With DFT (r2SCAN), we obtain for a neutral N vacancy (site 2 of 3) in HfTiNbN3 [Imm2] (30-atom cell, from the pure elements) (remark: doubtful: it includes the strain energy of another functional's geometry) a formation energy of 2.97 eV.

With r²SCAN+D3(BJ), we obtain for an Al_{Ge} center in orthorhombic ordered TiSi0.5Ge0.5 [No. 47] ((100) biaxial strain ε∥ = -1.2% (ordered-cell indexing), 1 of 8 sublattice sites) a density of states within about 0.4 eV of the Fermi level of 0.570 states/eV per atom.

With LAK, we obtain for a trigonal ordered AlAs0.5P0.5(11-20) slab [No. 156] (slab thickness = 9.9 Å) an ionization potential of 5.89 eV.

With DFT-LDA, we obtain for Hf3ZrSeS3Te4 [Cm] a density of states within about 0.4 eV of the Fermi level of 0.220 states/eV per atom.

With DFT (PBE), we obtain for a FeB-type hafnium monosilicide(100) slab [No. 62] (slab thickness = 10.3 Å) a mean distance to the nearest neighbour of 2.562 Å, a distance between the film's outermost nuclei of 8.694 Å and a shortest distance between two atoms of 2.442 Å.

Calculations on Mg3Cd [P63/mmc] with RPBE yield a volume of 22.5 Å³/atom.

With hybrid DFT (HSE06), we obtain for trigonal GaBP2 [No. 156] a calculated smallest direct gap of 1.840 eV.

With DFT-LDA, we obtain for an orthorhombic sodium lithium gallium arsenide Na2LiGaAs2(110) slab [No. 64] (slab thickness = 9.2 Å) a calculated band gap of 0.64 eV.

Calculations on a neutral V_{N} center (next to 3 Hf and 3 Ti) in rhombohedral Ti2Hf2CN3 [No. 166] (32-atom cell, μi = μi(pure element)) with rSCAN (remark: doubtful: it includes the strain energy of another functional's geometry) yield a formation energy of 3.32 eV.

With DFT (PBEsol), we obtain for an Au_{Pt} center (site 1 of 2) in orthorhombic ordered W0.5Mo0.5Pt [No. 25] (with 12.5% gold) a density of states within about 0.4 eV of the Fermi level of 0.663 states/eV per atom.

With CHGNet 0.3.0 (machine-learned potential), we obtain for the (010) surface of SnGeTe2 [Cm] (8.5 Å film) a surface energy of 0.11 J/m2.

Calculations on an orthorhombic potassium sodium aluminum arsenide K2NaAlAs2(010) slab [No. 72] (slab thickness = 22.7 Å) with DFT (r2SCAN) yield an ionization potential of 2.04 eV.

Calculations on moncheite (platinum ditelluride) with optB88-vdW yield a density of states within about 0.4 eV of the Fermi level of 0.380 states/eV per atom.

In experiments on SiO2 (amorphous), the mean surface energy is 0.26 J/m² (296 K, total surface energy (enthalpy), heat of solution). Calculations on the (001) surface of stishovite (SiO2) [P42/mnm] (8.1 Å film) with DFT (PBE) yield a surface energy of 2.47 J/m2.

Calculations on the (110) surface of TaAs [I41md] (4.9 Å film) with DFT (r2SCAN) (remark: doubtful) yield a work function of 4.57 eV.

Calculations on a thin film exposing the (110) face of NaLaO2 (sodium lanthanum oxide) (thickness ≈ 8 Å) with HSE06@PBE yield a calculated band gap of 2.99 eV.

Calculations on Nb6AlGa [Pm-3] with DFT (PBEsol) yield a density of states within about 0.4 eV of the Fermi level of 1.255 states/eV per atom and an energy of mixing from Nb3Al and Nb3Ga in the Pm-3n structure of -3.491 meV/atom.

Calculations on a (001) film of Co (about 9 Å thick, with Ru for the outermost Co) with DFT (PBEsol) yield a density of states within about 0.2 eV of the Fermi level of 1.412 states/eV per atom, a spin polarisation near the Fermi level of -33.20 % and a largest spin moment on one atom of 1.633 μB.

With PET-OMAD-S+D3(BJ) (machine-learned potential), we obtain for a tetragonal lithium metaborate(110) slab (slab thickness = 8.9 Å) a surface energy of 1.30 J/m2.

With DFT (PBE), we obtain for an orthorhombic Pd-Ni compound PdNi(001) slab [No. 59] (slab thickness = 5.4 Å) a surface energy of 1.58 J/m2.

Calculations on the (010) facet of orthorhombic LaTaO4 (lanthanum orthotantalate) [No. 36] (slab thickness = 15.0 Å) with PET-OMAD-S (machine-learned potential) yield a surface energy of 0.46 J/m2.

Calculations on a trigonal Zn2SrAsSb(11-20) slab [No. 156] (slab thickness = 4.3 Å) with DFT (r2SCAN) (remark: doubtful: it includes the strain energy of another functional's geometry) yield a surface energy of 0.49 J/m2.

Calculations on a thin film exposing the (001) face of molybdenum cobalt boride MoCo2B4 (approx. thickness 12 Å, Fe instead of the outermost Co) with DFT (PBEsol) yield a magnetic moment of 0.21 μB/atom.

Calculations on orthorhombic ordered Mg0.25Zn0.75O [No. 38] with DFT (PBEsol) yield an electron effective mass of 0.22 m_e.